Zn₃Y₃Ge [Imm2, #44]
functional: DFT-r2SCAN
electrons per atom (filled shells, Ge 4p): 3.6
band centre from the Fermi level (filled shells, Ge 4p): -2.58 eV